First-principles data

Hole carriers in α-trilithium nitride was studied in r2SCAN + SOC, where its Seebeck coefficient at room temperature and a carrier concentration of 1e+18 cm⁻³ equals 628 μV/K, its Seebeck coefficient at room temperature and a carrier concentration of 1e+19 cm⁻³ equals 431 μV/K, its Seebeck coefficient at room temperature and a carrier concentration of 1e+20 cm⁻³ equals 239 μV/K and its Seebeck coefficient at room temperature and a carrier concentration of 1e+21 cm⁻³ equals 88 μV/K.